Computed values

At the RPBE//r2SCAN+rVV10 level, the etch step (*Ge)2(*GeF)GeF + HCl(g) → (*Ge)2GeClF + *GeHF (HCl breaking the Ge-Ge dimer bond) on (100) germanium with a 2×1 dimer reconstruction and every dimer atom singly F-terminated (in-plane cell area of 1.28 nm²) (remark: not checked against measurements) shows an E_ads = E(surface + reactant) − E(surface) − E(reactant) of 0.11 eV and an E_rxn (product minus isolated reactants) of -0.19 eV. According to HSE06 ΔSCF on r2SCAN+rVV10 geometries, an Al atom (bonded to 3 Cl, and to F of the surface) of intact adsorbed AlCl3 on amorphous HfO2 surface with F at an areal density of 6.7 atoms/nm² (adsorbate coverage of 0.84 per nm²) (remark: its lab check passed, but had no case like this; one small patch, and a learned potential made the glass; the surface is metastable, as it has a lower form; its calibration, in a metal, may not carry over) has an Al 2p3/2 core ionization energy (relative to the vacuum level of the surface with no adsorbate, calibrated using one experimental peak) of 81.79 eV. According to r2SCAN+rVV10, the polar Pca2₁ phase of ZrO2 with 12.5 cat.% Ce ((111) film, +2% biaxial strain, Zr28Ce4O64 SQS cell, homogeneous polarization switching via Pbcm with O crossing the cation planes) (remark: this method missed its lab check; real films switch at far lower fields) has an intrinsic Ec from the steepest slope of the path (forward) of 13.4 MV/cm and an Ec (intrinsic, max. path slope, backward) of 13.6 MV/cm. At the HSE06 ΔSCF on r2SCAN+rVV10 geometries level, a Si atom (in Cl5Si2; bonded to 3 Cl and Si) of the adsorbed product of the step O-H* + Si2Cl6 → O-Si(SiCl3)Cl2* + HCl (SiCl3 = trichlorosilyl) on hydroxylated α-quartz SiO2(0001) (9.7 geminal OH/nm²) (adsorbate coverage of 0.70 per nm²) (remark: not checked against measurements; the product may have lower forms) shows a Si 2p3/2 CLS vs. the Si site with 3 Cl and one Si as bonded neighbors in gas-phase Si2Cl6 of -0.55 eV. According to DFT (r2SCAN), interstitial H near the interface of pseudomorphic Si on Si0.75Ge0.25(001) (interface 1, 6.8 Å deep in Si, 2 bonded Si neighbours when charged +1, 1 when charged -1) (remark: one site in one model; shallow levels aren't counted; its depth differs with its charge) has a stable charge state at the VBM of Si0.75Ge0.25 of 1 e and a charge state with the lowest formation energy for EF at the CBM of Si0.75Ge0.25 of -1 e. At the hybrid DFT (HSE06) level, migration of the Cl_O–V_O pair in α-BeO (path: the lowest for long-range travel within one plane, charge +3) (remark: the pair may not be bound; a rival form or path lies close; not checked against measurements) shows a minimum eigenvalue of ΔPij = Pij(saddle) − ⟨Pij(ground state)⟩, averaged over orientations, P being the elastic dipole tensor (positive for expansion) of -1.4 eV, an intermediate principal value of the saddle-point elastic dipole tensor relative to the orientation-averaged ground state (positive = expansive) of 0.6 eV and a ΔP_max, largest principal elastic dipole of the transition state after subtracting the orientation-averaged ground-state dipole (positive for dilatation of the crystal) of 12.0 eV. At the r2SCAN ΔSCF on r2SCAN+rVV10 geometries level, a C atom (in C6H18HfN3; bonded to 3 H and N; one of 6 alike) of the adsorbed product of the step Hf(NMe2)4 → Hf(NMe2)3* + NMe2* on bare InAs(110) (coverage 0.64 per nm²) (remark: not checked against measurements; the product may have lower forms) shows a core-level C 1s binding-energy shift relative to C bonded to 3 H and N in gaseous Hf(NMe2)4, a mean over 8 such atoms of -0.53 eV, an initial-state contribution to the C 1s core-level binding-energy shift relative to C bonded to 3 H and N in gaseous Hf(NMe2)4, averaged over 8 such atoms of 0.79 eV and a C 1s core-level shift, final-state (screening) term, referenced to the average over 8 C bound to 3 H and N in gaseous TDMAH of -1.32 eV. According to PBEsol ΔSCF on r2SCAN geometries, a pair made of titanium incorporated on the aluminum sublattice and gallium incorporated on the aluminum sublattice in wurtzite AlN (charge +1, atom: N with 2 Al at 1.91 Å, 1 Ti at 1.92 Å and 1 Ga at 1.99 Å, 1.9 Å from the defect) (remark: such values missed their lab check) has a N 1s core-level shift relative to the perfect crystal of 0.84 eV.